DFT results

1. Zn3Ba4 (I4/mmm): r2SCAN+rVV10 λ at the reflectance dip 550 nm, minimum reflectance of the dip 52 %
2. Y2Ni4AgGe3 (P-4m2): r2SCAN meta-GGA λ at the reflectance dip 410 nm, minimum reflectance of the dip 36 %
3. Sc8PSe3S4 (R-3m): r2SCAN meta-GGA λ at the reflectance dip 470 nm, minimum reflectance of the dip 11 %
4. SrRu2Zn2B (P4/mmm): r2SCAN meta-GGA λ at the reflectance dip 610 nm, minimum reflectance of the dip 35 %
5. CoFeTi6 (I4/mmm): r2SCAN meta-GGA λ at the reflectance dip 430 nm, minimum reflectance of the dip 51 %
6. YZr2Ga6 (P6/mmm): r2SCAN meta-GGA λ at the reflectance dip 460 nm, minimum reflectance of the dip 45 %
7. Y8SiBi3Te4 (R-3m): r2SCAN+rVV10 λ at the reflectance dip 440 nm, minimum reflectance of the dip 31 %
8. Sc4RhCu2Zn (R-3m): r2SCAN meta-GGA λ at the reflectance dip 420 nm, minimum reflectance of the dip 35 %
9. MnNiZnGa (F-43m): r2SCAN meta-GGA λ at the reflectance dip 550 nm, minimum reflectance of the dip 34 %
10. PtY8Te4Se3 (R-3m): r2SCAN+rVV10 λ at the reflectance dip 400 nm, minimum reflectance of the dip 21 %
11. Zn11CuNb (C2/m): r2SCAN meta-GGA λ at the reflectance dip 650 nm, minimum reflectance of the dip 50 %
12. YTiSi3 (P63/mmc): r2SCAN meta-GGA λ at the reflectance dip 500 nm, minimum reflectance of the dip 47 %
13. Hf2Ni3AuAl2 (P3m1): r2SCAN meta-GGA λ at the reflectance dip 660 nm, minimum reflectance of the dip 36 %
14. Hg2Sr3 (P4/mbm): r2SCAN meta-GGA λ at the reflectance dip 550 nm, minimum reflectance of the dip 67 %
15. NiTh2B10 (Pbam): r2SCAN meta-GGA λ at the reflectance dip 510 nm, minimum reflectance of the dip 31 %
16. SnPt2Sr2 (Immm): r2SCAN meta-GGA λ at the reflectance dip 480 nm, minimum reflectance of the dip 42 %